Calculated properties

compound & symmetry & theory & calculated energy band gap [eV] \\
\hline
trigonal As2F2O6Zr & P-3m1 & vdW-DF-C09 & 3.6 \\